Calculated properties

monoclinic strontium pyroborate (100) grown on tetragonal copper gallium sulfide (101) | r2SCAN+rVV10 | W_sep 1.24 J m-2 | shortest nearest-neighbour distance across the interface 1.88 Å | potential step due to the interface dipole -2.85 eV
cubic lanthanum monotelluride (100) grown on zircon-type yttrium orthovanadate (110) | r2SCAN+rVV10 (remark: this method failed a lab check: work of separation) | W_sep 1.10 J m-2
scheelite-type CaZnF₄(001) grown on α-CdP₂(100) | r2SCAN+rVV10 | W_sep 0.486 J m-2 | shortest nearest-neighbour distance across the interface 2.64 Å | potential step due to the interface dipole -0.486 eV
α-SrBr₂(100) grown on cubic germanium(111) | r2SCAN+rVV10 | W_sep 0.713 J m-2 | shortest nearest-neighbour distance across the interface 2.51 Å | potential step due to the interface dipole -0.576 eV
tetragonal tin(110) grown on cubic iron rhodium (110) | r2SCAN+rVV10 | W_sep 2.48 J m-2 | shortest nearest-neighbour distance across the interface 2.59 Å | work function difference (Sn minus FeRh) -0.281 eV
tetragonal tin(100) grown on cubic LaPd₃(110) | r2SCAN+rVV10 | W_sep 2.56 J m-2 | shortest nearest-neighbour distance across the interface 2.64 Å | work function difference (Sn minus LaPd₃) -0.119 eV
tetragonal praseodymium oxychloride (001) grown on tetragonal barium titanate (100) | r2SCAN+rVV10 | W_sep 0.664 J m-2 | shortest nearest-neighbour distance across the interface 2.63 Å | potential step due to the interface dipole -0.861 eV
Fm-3m ScSb(100) on Pnma IrGe(001) | r2SCAN+rVV10 | W_sep 1.53 J m-2 | shortest nearest-neighbour distance across the interface 2.63 Å | work function difference (ScSb minus IrGe) -0.419 eV
rhombohedral RbHoO₂(10-14) grown on orthorhombic tantalum(V) nitride (001) | r2SCAN+rVV10 | W_sep 1.56 J m-2 | shortest nearest-neighbour distance across the interface 1.96 Å | potential step due to the interface dipole -2.67 eV
hexagonal cadmium selenide (10-10) grown on rhombohedral uranyl fluoride (0001) | r2SCAN+rVV10 | W_sep 0.274 J m-2 | shortest nearest-neighbour distance across the interface 2.83 Å | potential step due to the interface dipole -0.554 eV
P63/mcm Hf5Si3(10-10) on Pm-3m CuAu3(110) | r2SCAN+rVV10 | W_sep 4.06 J m-2 | shortest nearest-neighbour distance across the interface 2.39 Å | work function difference (Hf₅Si₃ minus CuAu₃) -1.20 eV
fcc gold(100) grown on tetragonal praseodymium oxychloride (001) | r2SCAN+rVV10 (remark: this method failed a lab check: work of separation) | W_sep 0.446 J m-2
rhombohedral Ge₄As₂Te₇(0001) grown on cubic rubidium oxide (111) | r2SCAN+rVV10 | W_sep 0.341 J m-2 | shortest nearest-neighbour distance across the interface 3.64 Å | potential step due to the interface dipole 2.37 eV
cubic MgPd(110) grown on trigonal hafnium ditelluride (0001), lattice match 2 | r2SCAN+rVV10 | W_sep 0.880 J m-2 | shortest nearest-neighbour distance across the interface 2.72 Å | work function difference (MgPd minus HfTe₂) -0.621 eV
trigonal Co₂AlSi₂(0001) grown on hexagonal zinc(0001) | r2SCAN+rVV10 | W_sep 1.52 J m-2 | shortest nearest-neighbour distance across the interface 2.46 Å | work function difference (Co₂AlSi₂ minus Zn) 0.898 eV
bcc sodium(110) grown on hexagonal strontium(0001), lattice match 4 | r2SCAN+rVV10 | W_sep 0.615 J m-2 | shortest nearest-neighbour distance across the interface 3.67 Å | work function difference (Na minus Sr) 0.0441 eV